Q: What does GGA-PBEsol give for Mo diffusion along the (11-24)[1-100] symmetric tilt grain boundary in hcp Ru (remark: the same calculation in r2SCAN missed its lab check)?
A: The energy of Mo in the substitutional position above its ground-state configuration there is 0.00 eV, the relative energy of the substitutional Mo–vacancy pair on Ru sites, referenced to the most stable Mo state there is 1.07 eV and the ΔE of the Mo interstitial or interstitialcy vs. the most stable Mo configuration there is 1.34 eV.